Calculated properties

Th3P4-type Ce3S4, (211)-oriented surface; r2SCAN; specific surface energy 0.72 J/m^2
Cu2ZnSnTe2Se2 [C2], (111) surface; r2SCAN; specific surface energy 0.38 J/m^2
PbSn4Te5 [I4/mmm], (112) surface; r2SCAN+rVV10; specific surface energy 0.34 J/m^2
Sr4PbAs4 [#218], (210)-oriented surface; r2SCAN+rVV10 (remark: may be polar); specific surface energy 0.76 J/m^2
CsUF6 [#148], (12-32)-oriented surface; r2SCAN+rVV10; specific surface energy 0.25 J/m^2
fluorite-type PtSn2, (331)-oriented surface; r2SCAN; specific surface energy 0.65 J/m^2
Th2RuAl3 [P63/mmc], (21-30) surface; r2SCAN (remark: perhaps lowered by a distortion); specific surface energy 1.41 J/m^2
Fe8Ga [#148], (3-2-12)-oriented surface; r2SCAN; specific surface energy 2.50 J/m^2
TiMn2 [#194], (11-22)-oriented surface; r2SCAN; specific surface energy 2.12 J/m^2
Na2PtS2 [#36], (010)-oriented surface; r2SCAN+rVV10; specific surface energy 0.72 J/m^2
ScZr2Sb [#63], (010)-oriented surface; r2SCAN; specific surface energy 0.89 J/m^2
HfMoGe [#62], (001)-oriented surface; PBEsol; specific surface energy 2.37 J/m^2
Zr3Pt4 [#148], (01-12)-oriented surface; r2SCAN; specific surface energy 1.81 J/m^2
In8Tc(PF6)7F6 [#1], (110)-oriented surface; r2SCAN; specific surface energy 0.07 J/m^2
ordered Tl3Hg0.125Zn0.875Cl5 [#119], (100)-oriented surface; r2SCAN; specific surface energy 0.17 J/m^2
ZrTc2 [P63/mmc], (20-23) surface; r2SCAN; specific surface energy 2.76 J/m^2
TiNbMo [#42], (010)-oriented surface; r2SCAN; specific surface energy 2.33 J/m^2
ordered Rb0.25K0.75Li3SiO4 [#87], (211)-oriented surface; PBEsol (remark: may be polar); specific surface energy 0.69 J/m^2
vysotskite (PdS) [P42/m], (101) surface; r2SCAN+rVV10; specific surface energy 1.18 J/m^2
Tl2Cu2SnTe4 [Fmm2], (110) surface; r2SCAN+rVV10; specific surface energy 0.33 J/m^2
Sc3BO6 [#62], (011)-oriented surface; r2SCAN+rVV10; specific surface energy 1.68 J/m^2
4H-SiC [P63mc], (10-10) surface; r2SCAN+rVV10; specific surface energy 3.39 J/m^2; vs experiment: SiC (phase not stated): mean surface energy = 2.8 J/m² (ceramic)
GaSn15O32 [#69], (010)-oriented surface; r2SCAN; specific surface energy 1.27 J/m^2
Tl9HoTe6 [#87], (112)-oriented surface; r2SCAN+rVV10; specific surface energy 0.36 J/m^2